First-principles data

According to r2SCAN, the Σ9 (110) twist grain boundary in bcc W has a smallest distance between two W atoms of 2.57 Å.